Simulation summary

CuMoS2 in F-43m, no. 216 was studied in r²SCAN+rVV10, where its total magnetic moment per atom equals 0.00 μB per atom.